First-principles data

Task: estimate the rev-vdW-DF2 result for the band of the Ge-Si stretch of SiH3 bonded to Ge (one mode per cell) at the reacting site after the step SiH3CH3(g) → SiH3* + CH3* (at neighbouring atoms of two dimers in one row (bare Ge and bare Ge)) on Si(001)-(2×1) surface terminated with hydrogen except at the reaction site (in-plane cell area of 2.4 nm²) (remark: not checked against measurements; the product may have lower forms).
Answer: IR band intensity per simulation cell (electric field along the surface normal) 0.0 km/mol

Q: What does DFT-PBEsol give for the band of the bend of OH bonded to Hf and Si (one mode per cell) at the reacting site after the step Hf-O-H* + SiCl4 → Hf-O-SiCl3* + HCl (earlier: HfCl4 binds at O-H and loses Cl as HCl, then H2O replaces the grafted group's Cl with OH, releasing HCl (three times)) on α-cristobalite SiO$_{2}$(101) with a single-silanol density of 4.9 nm⁻² (in-plane cell area of 1.6 nm²) (remark: not checked against measurements; a dipole slope is far from the other methods'; the product may have lower forms; rough, from few k-points)?
A: The I$_{IR}$ per cell (in-plane, x + y) is 360 km/mol.

Task: estimate the rev-vdW-DF2 result for the band of the antisymmetric Si-N stretch of NH bonded to two Si (one mode per cell) at the reacting site after the step N-H* + SiMe2(NMe2)2 → N-SiMe2(NMe2)* + HNMe2 on β-Si$_{3}$N$_{4}$(0001) with NH$_{2}$ and NH coverages of 6.0 and 6.0 nm⁻² (in-plane cell area of 1.5 nm²) (remark: not checked against measurements; the product may have lower forms).
Answer: IR band intensity per simulation cell (electric field along the surface normal) 120 km/mol